Calculated properties

Formula  System  Method  Remark  Result
the gas-phase dissociation AlMe2(CH2SiMe3) → AlMe(CH2SiMe3) + CH3  -  ωB97M-V//ωB97X-D3(BJ)  not checked against measurements  energy required to break the bond at T = 0 K 3.66 eV
a-InGaZnO (In:Ga:Zn = 2:1:1)  O atom (bonded to 2 In and 2 Zn at 1.98 to 2.29 Å), pristine structure from quench run 5  LAK on r2SCAN geometries  such values missed their lab check; a learned potential made the glass  nuclear quadrupole coupling constant C_Q of ¹⁷O 0.82 MHz
bare Cu(111) surface  tetrakis(dimethylamido)hafnium adsorbed on a full inhibitor layer of ethanol (bound by EtOH → C2H5O* + ½ H2; 4.7 per nm²), 10 Pa gas pressure, 1.48 nm² cell  transition-state theory on optB88-vdW//r2SCAN+rVV10  not checked against measurements; with estimated vibrations  log₁₀ of the equilibrium fractional surface coverage of the undissociated molecule at 250 °C, reactions excluded -8.2
gas-phase reaction InF3 + H2S → InF2(SH) + HF  -  transition-state theory on r2SCAN-D4//PBE0-D3(BJ)  not checked against measurements; the saddle lies below the separated products; the reactants first form a complex; the barrier from the reactants' complex may be much higher; at the collision or kT/h limit  lg(k′/s⁻¹) at 400 °C and 100 Pa coreactant partial pressure, pseudo-first-order 6.8